{"formula": "gaseous MnCp(CO)2(CNMe)", "case": "name: dicarbonyl(cyclopentadienyl)(methyl isocyanide)manganese", "xc": "ωB97M-V//ωB97X-D3(BJ)", "weight of Mn-centered 3d orbitals in the vertical-ionization hole orbital [%]": 71, "weight of C-centered 2p orbitals in the vertical-ionization hole orbital [%]": 14, "weight of N-centered 2p orbitals in the vertical-ionization hole orbital [%]": 7, "weight of O-centered 2p orbitals in the vertical-ionization hole orbital [%]": 5, "RMS radius of the orbital vacated by vertical ionization [Å]": 1.6}